First-principles data

Pu (space group Fddd), (010) plane strained biaxially by +3.6% by LDA+SOC (remark: doubtful: it relaxed to a cell whose proportions differ from the given one's by over 8%) → DOS within ~0.2 eV of E<sub>F</sub> 2.022 states/eV per atom, mean magnitude of the group velocity on the Fermi surface 1.822 10⁵ m/s, strain energy 50.96 meV/atom, ⟨σ<sub>∥</sub>⟩ (tension positive) 12.45 GPa
LiSb<sub>3</sub>O<sub>4</sub>Br<sub>2</sub> (space group Amm2), (100) plane strained biaxially by -2% by r²SCAN+D4+SOC → calculated bandgap energy 1.87 eV
Sr<sub>2</sub>SBr<sub>2</sub> (space group R-3m) by rev-vdW-DF2 → minimum optical phonon frequency ω<sub>min</sub> at the Γ point (imaginary modes negative) 56.78 cm-1
CoUAs<sub>2</sub> (space group P4/nmm) by MS-B86bl → DOS within ~0.2 eV of E<sub>F</sub> 1.872 states/eV per atom, spin polarization around the Fermi energy 39.10 %, maximum site-projected spin moment 1.162 μ_B
Ni<sub>9</sub>Nb<sub>4</sub>Ti<sub>2</sub> (space group Cm) by HSE12s → calculated bandgap energy 0.00 eV
Mo2ReS4Se2 (space group Cm), at 2 GPa by r²SCAN+D3(BJ) → calculated bandgap energy 0.00 eV
AgRbSiCl<sub>6</sub> (space group P312), 2 GPa by SevenNet-l3i5 (machine-learned potential) → mean atomic volume 27.1 Å³ per atom
CoNiInSb (space group Pmma) by MACE-MPA-0 (machine-learned potential) → Voigt–Reuss–Hill shear modulus 36.19 GPa, Hill-averaged Young's modulus 97.30 GPa, Poisson's ratio (Hill) 0.344, longitudinal sound speed in the polycrystalline material 4.253 km s⁻¹, v<sub>t</sub> (polycrystal) 2.074 km s⁻¹, θ<sub>D</sub>^el 267.3 K
Ga<sub>4</sub>Cr<sub>3</sub>Mn (space group P4/mmm) by PET-OMat-S (machine-learned potential) → mean atomic volume 14.1 Å³ per atom
CrSCl (space group Pmmn) by TASK → electron effective mass m* 0.49 mₑ
Nb5MoSn2 (space group P-4m2) by hybrid DFT (HSE06) → calculated bandgap energy 0.00 eV
MoCrW<sub>2</sub> (space group P4/mmm) by DFT (r2SCAN) → E<sub>f</sub> 0.11 eV per atom